First-principles data

ωB97M-V//r2SCAN+rVV10 predicts that the reaction Zr(OCH3)2* + F* + Si(CH3)3(OCH3)(g) → Zr(OCH3)3* + SiF(CH3)3(g) at a top Zr atom (originally bonded to 6 F) on β-phase ZrF4(-111) (1.80 nm² surface cell) (remark: not checked against measurements; a state may be metastable) has a ΔE_uptake of the ligand of -0.15 eV.